Simulation summary

The (301) surface of tetragonal Pd6CuZn2 in P4_2/mnm was studied in the study of adsorption in BEEF-vdW (on RPBE's structures), where its Bayesian error estimate for the OH adsorption energy (BEEF-vdW) equals 0.22 eV, its Bayesian error estimate for the OOH adsorption energy (BEEF-vdW) equals 0.34 eV and its BEEF-vdW ensemble uncertainty in the adsorption energy difference between OH and OOH equals 0.17 eV. The (010) surface of orthorhombic Na3PdAs3 in Pnma (slab: large) was studied in the study of adsorption in BEEF-vdW (on RPBE's structures), where its Bayesian error estimate for the OH adsorption energy (BEEF-vdW) equals 0.24 eV, its Bayesian error estimate for the OOH adsorption energy (BEEF-vdW) equals 0.34 eV and its BEEF-vdW ensemble uncertainty in the adsorption energy difference between OH and OOH equals 0.18 eV. The (111) surface of tetragonal Cu2IrGa in P4/mmm was studied in the study of adsorption in BEEF-vdW (on RPBE's structures), where its Bayesian error estimate for the OH adsorption energy (BEEF-vdW) equals 0.20 eV, its BEEF-vdW error estimate for E_ads(Cl) equals 0.12 eV and its standard deviation of E_ads(Cl) − E_ads(OH) over the BEEF-vdW ensemble equals 0.19 eV. Within the study of adsorption in BEEF-vdW (on RPBE's structures), the (201) surface of tetragonal Lu2Cu2In in P4/mbm is found to have a Bayesian error estimate for the OH adsorption energy (BEEF-vdW) of 0.27 eV, a BEEF-vdW error estimate for E_ads(Cl) of 0.18 eV and a standard deviation of E_ads(Cl) − E_ads(OH) over the BEEF-vdW ensemble of 0.12 eV.